Task: estimate the r2SCAN result for rubidium silver ruthenium fluoride (RbAgRuF6) [No. 149].
Answer: volume 19.1 Å^3/atom